First-principles data

HSE06 hybrid DFT gives Ga2Ca3P4 (space group C2/c, No. 15) a calculated band gap of 1.68 eV.